{"formula": "a-InGaZnO4 model prepared by cooling at 270 K/ps", "case": "Zn atom (bonded to 4 O; 3.76 Å from the defect) at an O vacancy holding one H (charge -1; as H on metal; the missing O was bonded to 2 In, 1 Ga and 1 Zn; nearest metals Zn at 1.8 Å, In at 1.8 Å, Ga at 1.9 Å, In at 2.7 Å and Ga at 3.3 Å)", "xc": "r²SCAN", "remark": "not checked against measurements; a learned potential made the glass; it may ionize in a larger cell; metals trap two of the electrons, and in HSE06 such forms are almost never as stable as charge +1; includes a lasting rearrangement of the glass; without the cell's charged background, about 0.2 eV higher per unit of positive charge; with the core hole its sign may differ", "initial-state chemical shift of the Zn 1s binding energy from its mean in the defect-free film [eV]": 0.01, "Zn 1s binding energy shift in the initial-state approximation, relative to the same atom without the defect [eV]": -0.29}